First-principles data

In<sub>2</sub>O<sub>3</sub>(111) (bixbyite, hydroxylated, bridging OH: 3.4 nm⁻²), surface In atom (bonded to 5 O; 1.3 Å below the adsorbate-free surface's top heavy atom) beside reacted SiMe3Cl (split into C3H9Si (on O) and Cl (on In)), at a coverage of 0.56/nm² by PBEsol ΔSCF on r2SCAN+rVV10 geometries (remark: its lab check passed, but had no case like this; other products may be lower) → core-level In 3d5/2 binding-energy shift (relative to the substrate's own line) 0.25 eV